Simulation summary

With r²SCAN, we obtain for Pb5CdSe3Te3 in P3m1 an effective mass of electrons of 0.18 mₑ. With r2SCAN+D4+SOC, we obtain for SbAsTe3 in #12 a formation enthalpy of -0.04 eV atom⁻¹. With GGA-PBEsol, we obtain for Au2Rh4Sc2B in #139 (remark: without LO-TO splitting) a highest phonon wavenumber at q = 0 (without LO–TO splitting) of 617 1/cm. Calculations on AlMoV2 in #131 with LAK yield a formation enthalpy of -0.21 eV atom⁻¹. With LDA, we obtain for C8H26Al2N4 in #2 (+2% biaxial strain in the (001) plane) a calculated energy gap of 3.43 eV. Calculations on Ac2ZnO4 in #139 (+0.5% biaxial strain in the (001) plane) with HSE yield a volume per atom of 14.9 Å3/atom. Calculations on Co3Si in Fm-3m (on the lattice of Ru3Si) with HSE yield a magnetic moment of 1.36 μ_B/atom. With HSE, we obtain for Sn3Tl5 in #123 (remark: doubtful: it relaxed to a cell whose proportions differ from the given one's by over 8%; without LO-TO splitting) a highest phonon wavenumber at q = 0 (without LO–TO splitting) of 68 1/cm.